In2GaSb3 in No. 36 by PET-MAD-S 1.6 (machine-learned potential) => bulk modulus B0 44 GPa
TiMoPt2Al4 in No. 47 by BEEF-vdW => formation energy -0.58 eV per atom